Compound & Symmetry & Theory & Spectral reflectance R(λ) at 450 nm [%] & Spectral reflectance R(λ) at 550 nm [%] & Spectral reflectance R(λ) at 633 nm [%] & Spectral reflectance R(λ) at 650 nm [%] \\
\hline
YScRhPt & No. 99 & r²SCAN & 30 & 49 & 59 & 61 \\
TaRu$_{3}$P$_{2}$ & No. 26 & r²SCAN & 53 & 56 & 55 & 55 \\
CaSc$_{2}$S$_{3}$ & No. 164 & r²SCAN & 8 & 44 & 67 & 69 \\
Pd$_{12}$InSn$_{3}$ & No. 123 & r²SCAN & 63 & 66 & 67 & 68 \\
NiPdGe$_{2}$ & No. 11 & r²SCAN & 53 & 55 & 55 & 55 \\
LaRhSn & No. 189 & r²SCAN & 49 & 52 & 49 & 48 \\
Y$_{3}$RuIn$_{5}$ & No. 189 & r²SCAN & 47 & 49 & 49 & 49 \\
Ti$_{5}$NbSn$_{2}$ & No. 115 & r²SCAN & 51 & 54 & 57 & 57 \\